When VCuK₂S₄ in #70 is calculated with r2SCAN+rVV10, the energy separation ΔE to the next valence band is 0.00 eV.
When Mn₈Zr₃Hf in #160 is calculated with r2SCAN meta-GGA, the DOS at the Fermi level is 0.71 per eV per atom.
We ran r2SCAN meta-GGA on Ir₂VNb in #123 (remark: metallic, and in good metals electrons carry most of the heat) and found that its bulk modulus divided by modulus of rigidity is 2.11, its longitudinal sound velocity v_L is 5.56 km s⁻¹, its transverse sound velocity is 3.00 km s⁻¹, its mean sound velocity v_m is 3.35 km s⁻¹, its T_Debye is 406 K and its minimum lattice contribution to the thermal conductivity is 1.1 W/m-K.
We ran r2SCAN+rVV10 on IrTlNa₂Cl₈ in #10 and found that its EFG tensor eigenvalue V_zz for Na is 0.97 ×10²¹ V/m², its η of the EFG at Na is 0.60, its Na quadrupolar coupling constant C_Q (absolute value) is 2.45 MHz, its highest zero-field quadrupole resonance frequency of the Na nuclei is 1.30 MHz, its EFG tensor eigenvalue V_zz for Tl is 28.2 ×10²¹ V/m² and its η of the EFG at Tl is 0.85.
We ran r2SCAN meta-GGA on CoTe (cobalt(II) telluride) in #194 and found that its absorption cross section per unit volume of a small sphere in water from 400 to 700 nm is 16 μm²/μm³ and its absorption cross section per unit volume of a small sphere in water from 700 to 1350 nm is 5.4 μm²/μm³.
We ran r2SCAN meta-GGA on CmSiO₄ in #141 and found that its Cm 6d partial density of states at the Fermi level per eV per Cm atom is 0.051, its Cm 5f partial density of states at the Fermi level per eV per Cm atom is 0.94, its Fermi-level DOS projected onto Si 3p orbitals (per eV per Si atom) is 0.010 and its Fermi-level DOS projected onto O 2p orbitals (per eV per O atom) is 0.34.
When V₂MgBa₂Si₄O₁₄ in #1 is calculated with r2SCAN+U, the m_e* (DOS) is 14 m₀, the 300 K effective density of conduction-band states N_C is 1.4e+21 cm^-3, the E(next same-spin CB) − E(lowest CB) is 0.36 eV, the spin splitting between the conduction band edges is 1.11 eV, the hole density-of-states effective mass is 13 m₀ and the hole effective density of states (Nv) at room temperature is 1.2e+21 cm^-3.
We ran r2SCAN meta-GGA on Ga₃IrBa₂ in #194 and found that its real relative permittivity (n² − k²) at 633 nm is 0.29 and its ε″(633 nm) is 15.
When ScY₃K₄S₈ in #166 is calculated with r2SCAN+rVV10 shifted to the HSE06 gap, the n(0) is 2.17, the high-frequency dielectric constant ε_∞ is 4.73, the n(589 nm) is 2.28, the long-wavelength refractive-index anisotropy is 0.105, the Δn at 589 nm is 0.135 and the Abbe number is 14.
When CuErBaS₃ in #63 is calculated with r2SCAN meta-GGA, the bulk modulus K is 61 GPa.
We ran r2SCAN meta-GGA on Ga₂La₂Ge in #12 and found that its resistivity–mean free path product along the worst axis is 30.3 ×10⁻¹⁶ Ω m².
When AgNiO₅As in #2 is calculated with r2SCAN+U, the elastic tensor component C24 is 18.5 GPa, the elastic tensor component C25 is 9.3 GPa, the elastic tensor component C26 is -28.6 GPa, the elastic tensor component C34 is 16.1 GPa, the elastic tensor component C35 is 21.0 GPa and the elastic tensor component C36 is 1.2 GPa.
We ran r2SCAN meta-GGA on In₄Au₂Y₃ in #12 and found that its theoretical band gap with SOC is 0.00 eV.
We ran r2SCAN+rVV10 shifted to the HSE06 gap on BiScTe3 in R3m and found that its theoretical absorption onset relative to the band gap is 0.15 eV, its direct absorption onset at α = 10 μm⁻¹ is 1.70 eV, its coefficient of direct absorption for 589 nm light is 35 per μm and its ideal solar cell efficiency for a 0.5 μm thick absorber with direct absorption only is 28.2 %.
When Sc2NbB6 in P6/mmm is calculated with r2SCAN meta-GGA (remark: metallic, and in good metals electrons carry most of the heat), the electronic contribution to the thermal conductivity at room temperature (Wiedemann–Franz law) is 83 W/m-K, the bulk modulus divided by modulus of rigidity is 0.96, the longitudinal sound velocity v_L is 10.7 km s⁻¹, the transverse sound velocity is 7.09 km s⁻¹, the mean sound velocity v_m is 7.76 km s⁻¹, the T_Debye is 1087 K and the minimum lattice contribution to the thermal conductivity is 3.1 W/m-K.
We ran r2SCAN+rVV10 on BiCmI₆ in #5 and found that its ΔH_f is -1.01 eV atom⁻¹.